Simulation summary

Fe on Ga's site next to interstitial H in wurtzite GaN [P63mc] (charge 0, spin 2, about Cs symmetry, nucleus: Ga with 4 N at 1.93 to 1.96 Å, 2.75 Å from the atom with the most spin, mean of 2 alike) was studied in HSE06 (remark: the isotropic part lacks core polarization), where its isotropic ⁶⁹Ga hyperfine coupling a equals 4.93 MHz and its axial ⁶⁹Ga hyperfine coupling b (A∥ = a + 2b) equals 0.66 MHz.